DFT results

1. 1T-HfS2 [P-3m1], sheet, 5 layers: optB86b-vdW electron affinity 5.40 eV
2. InGaAlP3 [Imm2, orthorhombic], (010) surface, 4.0 Å film: HSE06@PBE electron affinity 3.52 eV
3. WSeTe [Imm2, orthorhombic], ultrathin sheet, 1 layer: LDA electron affinity 3.92 eV
4. LiNbO3 (lithium niobate), slab model of the (10-11) surface, about 9 Å thick, with Se for the outermost O: optB88-vdW electron affinity 4.68 eV
5. 2H-copper aluminum oxide, (11-20) surface, 7.2 Å film: HSE06 electron affinity 2.74 eV
6. quartz-type germanium dioxide, (0001) surface, 17.1 Å film: HSE06 electron affinity 4.57 eV
7. Ge2SeS [Pmc2_1, orthorhombic], ultrathin sheet, 1 layer: rev-vdW-DF2 electron affinity 3.48 eV
8. wurtzite indium antimonide, (10-10) surface, 12.0 Å film: HSE06 electron affinity 3.69 eV; vs experiment: InSb (F-43m): electron affinity 4.6 eV
9. Ba6SiGeI4 [Fdd2, orthorhombic], (010) surface, 10.7 Å film: PBE electron affinity 2.23 eV
10. GaSb (gallium antimonide), slab model of the (11-20) surface, about 8 Å thick, with As for the outermost Sb: LDA electron affinity 4.10 eV
11. SnGe2Te3 [Cm, monoclinic], (010) surface, 4.3 Å film: PW91 electron affinity 3.97 eV
12. Rb2CaHfSe4 [C2/m, monoclinic], (010) surface, 4.0 Å film: LDA electron affinity 2.67 eV
13. BiSbTe3, ultrathin sheet: PBE+rVV10L electron affinity 4.31 eV
14. LiI [Fm-3m], (110) surface, 4.3 Å film: r2SCAN+D3(BJ) electron affinity 1.79 eV; vs experiment: LiI (Fm-3m): electron affinity 1.4 eV
15. alpha-quartz SiO2 [P3221], (0001) surface, 7.4 Å film: LAK electron affinity 4.74 eV; vs experiment: SiO2 (amorphous): electron affinity 0.9 eV (298 K)
16. MgI2 (magnesium iodide), v_Mg^{0} in a sheet, 36-atom cell: HSE06 electron affinity 6.71 eV
17. Al2NP [R3m, rhombohedral], (11-20) surface, 5.2 Å film: PBEsol electron affinity 4.44 eV
18. WMoSe3Te [C2/m], sheet, 1 layer: PBE (remark: doubtful) electron affinity 3.84 eV
19. Hf2N2O [C2/c, monoclinic], (001) surface, 9.6 Å film: PBEsol electron affinity 1.93 eV
20. AlVC2 [P3m1, trigonal], (11-20) surface, 6.8 Å film: PBE electron affinity 3.93 eV
21. epsilon-gallium telluride, ultrathin sheet, 3 layers: r2SCAN+D3(BJ) electron affinity 3.91 eV
22. AlN (aluminum nitride), (11-20) surface, 4.7 Å film: HSE06@PBE electron affinity 2.98 eV; vs experiment: AlN (P63mc): electron affinity 1.9 eV
23. tetragonal strontium hafnate [I4/mcm, tetragonal], (100) surface, 8.6 Å film: PBEsol electron affinity 2.26 eV
24. MoSSe [P-3m1, trigonal], ultrathin sheet, 4 layers: LDA electron affinity 4.13 eV